compound & case & functional & remark & result \\
\hline
Br-covered ZrN(100) at a coverage of 7.2 Br atoms/nm², starting from the clean surface & reaction HBr(g) → Br(surface) + 1/2 H2(g), 0.84 nm^2 surface supercell & r2SCAN+rVV10 & not checked against measurements & mean reaction energy (from zero up to this coverage) -2.20 eV \\
α-cristobalite SiO2(101) with 4.9 single silanols per nm² & reaction O-InMe2* + H → O-InMe* + CH4 (ligand's removal by a hydrogen atom; following O-H* + InMe3 → O-InMe2* + CH4; the grafted In is bonded to one O and one OH of the surface), 1.63 nm² cell & transition-state theory on RPBE//r2SCAN+rVV10 & not checked against measurements; a lower path may exist; an electron probably moves, or a bond changes, on adsorption; the surface has already gained unpaired spins & log10 of the rate constant of crossing the barrier in s⁻¹ (from the adsorbed state, 100 °C) 9.6; log10 of the rate constant of crossing the barrier in s⁻¹ (from the adsorbed state, 200 °C) 10.2; log10 of the rate constant of crossing the barrier in s⁻¹ (from the adsorbed state, 300 °C) 10.5; log10 of the rate constant of crossing the barrier in s⁻¹ (from the adsorbed state, 400 °C) 10.8 \\
amorphous InZnO_x (In/Zn = 1/2) & O atom (bonded to 2 In and 1 Zn; 2.97 Å from the defect) at an O vacancy (charge +2; the missing O was bonded to 1 In and 3 Zn; nearest metals Zn at 2.5 Å, In at 2.8 Å, Zn at 2.9 Å, Zn at 3.0 Å and Zn at 3.1 Å) & HSE06 on r2SCAN geometries & such values missed their lab check; a learned potential made the glass & quadrupole coupling C_Q of ¹⁷O 4.14 MHz \\
(01-12) surface of InF3 & ligand transfer F* + CCl4 → Cl* + CFCl3, which hands Cl to a top In atom (originally bonded to 6 F), 1.17 nm^2 surface supercell & r2SCAN+rVV10 & the saddle may be that of another motion & zero-point correction to the activation barrier (from the adsorbed state) -0.01 eV; zero-point correction to the transition-state energy (relative to the separated reactants) 0.01 eV \\